Calculated properties

Calculations on orthorhombic SbNO2F6 in Cmmm (at p = 2 GPa) with HSE06+D3 yield a calculated band gap of 6.0 eV. Calculations on monoclinic Fe2Mn3Pd4 in C2/m with HSE06 (remark: not the ground state) yield a net magnetic moment μ of 2.2 μB per atom. Calculations on tetragonal SnSi7 in P-4m2 with GW (G0W0@PBE) yield a calculated direct gap E_g,dir of 0.824 eV. Calculations on tetragonal CaAl2Te4 in I422 with r2SCAN yield a V/N of 32 Å3/atom. Calculations on monoclinic NaAuTeSe2 in C2/c with PBEsol+D3 (remark: doubtful: it relaxed to a cell whose proportions differ from the given one's by over 8%) yield a m_e* of 0.22 mₑ. With PBEsol, we obtain for rhombohedral NaAlS2 in R-3m a m_e* of 0.22 mₑ. With r2SCAN, we obtain for orthorhombic Y4SiGeS2 in Cmmm a V/N of 23 Å3/atom. With PET-OMat-S (machine-learned potential), we obtain for tetragonal Y5CoHg4 in P4/mmm (at p = 0.5 GPa) a V/N of 24 Å3/atom.